The reaction C3H8(g) → CH(CH3)2* + H* (dissociative adsorption; CH(CH3)2 goes to the Al atom and H to the N atom) at two bonded surface atoms (bare Al and bare N) on clean AlN(10-10) (1.23 nm² cell) was studied in HSE06-D3(BJ)//r²SCAN+rVV10 (remark: not checked against measurements), where its adsorption energy before reaction (negative if bound) equals -0.70 eV and its ΔE_rxn from the separated reactants to the product equals -1.76 eV.

The reaction Si-O + H2S → Si-SH + H-O of one molecule with one Si-O bond in BPSG with an atomic ratio B:P:Si = 3:2:14 (modeled as Si28B6P4O75) (for one 1.62 Å Si–O bond chosen for its low-energy transition state, attacked Si coordinated by 4 O, leaving O by 2 Si, Si–O–Si angle 144°) was studied in rev-vdW-DF2 on r²SCAN+rVV10 geometries (remark: not checked against measurements; the glass is a bond-switching model), where its pre-reaction complex (PRC) formation energy from the free gas molecule and the empty glass host equals -0.28 eV.

One N2 molecule in amorphous La2Si2O7 network (closest guest–host pair N···O at 2.43 Å, in one cell's bottleneck centred 1.74 Å from the nearest atom of the glass without the guest) was studied in r²SCAN on r²SCAN+rVV10 geometries (remark: not checked against measurements; a learned potential made the glass; bonds of the glass change; what the saddle joins is unconfirmed; a lower path may be missing; the top is approximate, as no saddle converged), where its E_a for permeation (highest transition state on the easiest route through the glass vs. the free gas) equals 2.77 eV and its diffusion activation energy E_D (maximum along the most favourable pathway through the glass, measured from the most stable site) equals 2.68 eV.

Within r²SCAN, In2O3 (Ia-3) with Se on 6.25% of the In sites (1.9×10²¹ cm⁻³) (periodic array of neutral dopants, site beside 6 O, at the undoped r2SCAN lattice, site symmetry 1) (remark: not checked against measurements; another form is close in energy, and other methods may prefer it) is found to have an average bond length around Se of 2.152 Å, a d_min(Se–NN) of 1.779 Å, a longest bond distance from Se to its first coordination shell of 2.681 Å, a magnitude of the Se off-centring from the lattice site of 0.25 Å, a mean undoped-host bond length at the substitution site of 2.189 Å and a mean stress-free linear lattice strain of 0.396 %.

Within HISS, V_Si near the interface of Hf0.5Zr0.5O2-capped SiO2 on Si(001) (depth 7.2 Å into Si measured from interface 1, the upper Si(001) face facing SiO2, site bonded to 4 Si, Fermi energy at the Si VBM, μ_Si referenced to Si) (remark: one site in one model; not checked against measurements) is found to have a defect formation energy E_f for q = -2 of 6.81 eV.

Within HSE06, a vacancy–Ga defect pair (Vac_{Mg}–Ga_{Mg}) in rock-salt MgO (charge +1, spin 1, about C2v symmetry, nucleus: O with 5 Mg at 2.14 to 2.23 Å, with the most spin, mean of 2 alike) is found to have an integrated p spin density inside the atomic PAW sphere of 0.635 electrons.

The removal of one surface atom as WO2Br2(g) on initially clean monoclinic WO3(001) with 0.9 × 10¹⁴ O atoms per cm² replaced, each by 2 Br atoms (1.08 nm^2 surface supercell) was studied in r²SCAN+rVV10 (remark: not checked against measurements; an upper bound), where its E_rem, lowest value among the sites found, any ligands sourced from the surface equals 4.17 eV.

the aqueous [TeO2(C2H3O2)(OH)3]²⁻ ion (octahedral, singlet, ligand bound by 1 carboxyl O; ligand, in any protonation state: acetate) was studied in B3LYP-D4/C-PCM with no outer waters, where its O-H bond distance (most positive H) equals 0.973 Å, its zero point energy E_ZP equals 251.0 kJ mol⁻¹ and its coordination number of Te equals 6.

Within HSE06, an O–W defect pair (O_{i}–W_{Hf}) in Hf1 O4 Zr1 [Pc] (polar orthorhombic phase, Hf and Zr in alternate (001) planes, charge -1, spin 1/2, about C1 symmetry, nucleus: O with 1 W at 2.10 Å, 2 Zr at 2.22 to 2.38 Å and 1 Hf at 2.31 Å, 2.1 Å from the atom with the most spin) (remark: the sign means little, as η is near 1) is found to have an eQV_zz/h at the ¹⁷O nucleus of 1.63 MHz and an asymmetry of the EFG tensor of 0.90.

the dissociation of adsorbed CoH(PF3)4 into adsorbed Co(PF3)4 and H on CH3-precovered Co/Si-terminated CoSi(100) (5.1 CH3/nm²) (cell cross-section 1.56 nm^2) was studied in optB88-vdW//rev-vdW-DF2 (remark: the same calculation in rev-vdW-DF2 missed its lab check on clean surfaces' barriers; the barrier may be too high, as the path starts above the reactants' lowest state; the clean surface's value is doubtful), where its transition-state energy relative to that on the clean surface, both referenced to the gas phase equals 0.40 eV.

the reaction HfCpCl3* + Si* → HfCpCl2* + SiCl* on Si-terminated HfSi(210) (axes b < c < a) was studied in r²SCAN+rVV10//rev-vdW-DF2 (remark: this method puts whole depositions too far uphill), where its reaction energy with each species adsorbed separately equals 0.22 eV.

Within optB88-vdW//rev-vdW-DF2, C6H6 adsorbed on Si/Ti-terminated C54-TiSi2(131) (axes a < b < c) (remark: the same calculation in rev-vdW-DF2 missed its lab check) is found to have an adsorption energy E_ads (negative = bound) of -1.42 eV and an E_form using CH4 gas and H2 gas as references of 4.86 eV.

the reaction of Ta(O)(OH)2(NHTa(O)(OH)2) with HF in water to yield Ta(O)(OH)2(NH2) and Ta(O)F(OH)2 (undissociated solutes at 1 mol L⁻¹ in pure water, no explicit solvent molecules) was studied in DLPNO-CCSD(T)/CBS//B3LYP-D4 plus ωB97M-V/SMD solvation (remark: checked against only a few measurements; the continuum hydrates HF too weakly), where its G(products) − G(reactants) at 25 °C equals -72.9 kJ mol⁻¹.

Within rev-vdW-DF2//r²SCAN+rVV10, the etch step (*Ge)SiF3 + HF(g) + H2O(g) → *GeH + H2O(g) + SiF4(g) (HF breaking the last Si-Ge back bond, with H2O as the proton's relay) on Ge(111) with a single hydrogen atom chemisorbed on each first-layer germanium atom (supercell cross-section 1.25 nm²) (remark: not checked against measurements) is found to have a combined adsorption energy E_ads of both molecules in the pre-reaction complex (negative if favourable) of -0.75 eV.

The reaction Si-N + HBr → Si-Br + H-N of one molecule with one Si-N bond in amorphous Hf2Si2O5N2 network (at one 1.75 Å bond picked for a low transition state and as typical, with the attacked Si bonded to 2 O and 2 N, and the leaving N to 3 Si at angles of 110° and 120° to the bond) was studied in PBE0-D3(BJ) on r²SCAN+rVV10 geometries (remark: a learned potential made the glass), where its computed electronic gap of the cell at k = 0 before the gas molecule enters equals 4.96 eV and its computed cell bandgap at the Γ point with the molecule adjacent, prior to reaction equals 4.93 eV.

Within HSE06+rVV10 on r²SCAN+rVV10 geometries, one Zr atom on free-standing monolayer 1H-MoTe2 with two Te vacancies, one in each face and as close as they can be (remark: not checked against measurements; leaving the opening costs more; at its deepest site the atom has taken the place of one Mo, which it pushed off) is found to have an activation energy for penetration of the sheet from its lowest-energy site of 1.60 eV.

Vacancy-assisted Al migration in Rh1 Si1 [Pnma] (Si sublattice, paired with V_Si, lattice parameters b < a < c, rich limits at the elemental references or the onset of spontaneous vacancy formation, other compounds not considered) was studied in r²SCAN (remark: this method missed its lab check; diffusion in real samples may be far faster), where its activation energy for diffusion including vacancy formation in the rhodium-rich limit equals 2.22 eV and its activation energy for diffusion including vacancy formation in the silicon-rich limit equals 3.91 eV.

Within HSE06 ΔSCF on r²SCAN+rVV10 geometries, a C atom (in C12H33N4Ti; bonded to 3 H and C; one of 4 alike) of reacted Ti(NEtMe)4 (turned into C12H33N4Ti (with H from the slab, on O)) on (101) surface of α-cristobalite SiO2 with a single-silanol density of 4.9 nm⁻² (surface coverage 0.61 nm⁻²) (remark: not checked against measurements; other products may be lower) is found to have a core-level C 1s binding-energy shift (relative to C bonded to 3 H and C in gaseous Ti(NEtMe)4) of 0.14 eV.

Within PBEsol ΔSCF on r²SCAN+rVV10 geometries, an O atom (in CH2O; bonded to C, and to Si of the surface) of reacted HCHO (inserted into a surface Si-Si bond) on Si(100)-(2×1), with one Cl on each dimer atom (coverage 0.85 per nm²) (remark: not checked against measurements; other products may be lower) is found to have an O 1s XPS chemical shift referenced to the O atom bonded to C in the free HCHO molecule of -2.22 eV.

the gas-phase protolysis SiH2(CH3)(N(CH3)2) + H2 → SiH3N(CH3)2 + CH4 was studied in ωB97X-D3(BJ), where its reacting Si-C bond length in reactant 1 equals 1.87 Å, its Mayer bond index for the Si-C bond that reacts in the first reactant equals 1.10, its Hirshfeld stockholder charge of the first reactant's silicon atom equals 0.36 e, its hydrogen-hydrogen internuclear separation in the reacting bond of the second reactant equals 0.76 Å and its Mayer bond order (MBO) of the second reactant's reacting H–H bond equals 1.00.

Within r²SCAN, O at an interstitial site in B2 Hf1 [P6/mmm] (ground-state configuration, O adjacent to 1 B, O2 gas as the O reservoir) (remark: not checked against measurements) is found to have an E_sol (no ZPE) of 1.86 eV and an E_sol (with ZPE) of 1.94 eV.

Within transition-state theory on rev-vdW-DF2 with r²SCAN+rVV10's prefactor, a single Ag adatom on bare InP(110) (remark: the same calculation in r2SCAN+rVV10 missed its lab check on barriers) is found to have an adatom hop rate per path along the second-easiest diffusion direction at 25 °C of 0.042 s⁻¹, an adatom hop rate per path along the second-easiest diffusion direction at 100 °C of 22 s⁻¹, an adatom hop rate per path along the second-easiest diffusion direction at 250 °C of 27000 s⁻¹ and an adatom hop rate per path along the second-easiest diffusion direction at 400 °C of 1.4e+06 s⁻¹.

The band of the O-H stretch of hydrogen-bonded OH bonded to Ga and In (the lower in wavenumber of 2 such; one mode per cell) at the reacting site before the step O-H* + O-SiH2(NEt2)* → (O)2SiH2* + HNEt2 (earlier: SiH2(NEt2)2 binds at O-H and loses NEt2 as HNEt2) on amorphous InGaZnO4 with 6.9 OH/nm² (supercell cross-section 1.2 nm²) was studied in PBEsol (remark: not checked against measurements; one small patch, and a learned potential made the glass; rough, from few k-points), where its integrated IR absorption intensity per cell, summed over both in-plane polarisations equals 1000 km/mol.

Within r²SCAN, a Ga atom (bonded to 4 O; 3.26 Å from the defect) at an O vacancy (charge 0; the missing O was bonded to 1 In and 2 Ga; nearest metals Ga at 1.8 Å, In at 1.8 Å, Ga at 2.8 Å, Ga at 3.3 Å and Zn at 3.3 Å) in amorphous In-Ga-Zn-O (In:Ga:Zn = 1:3:2) (remark: not checked against measurements; a learned potential made the glass; with the core hole its sign may differ) is found to have an initial-state Ga 1s binding energy relative to the average for gallium in the defect-free film of -0.03 eV and an initial-state gallium 1s core-electron binding energy minus that of the same atom without the defect of -0.23 eV.